r2SCAN meta-GGA predicts that Pr2Pd3P4 (C222) has an average volume per atom of 19 Å³/atom.

diffusion Monte Carlo on cohesion (with LDA's fixed nodes, against r²SCAN) gives SrNaAs (P-62m) a DMC correction to E_coh of -0.07 eV/atom.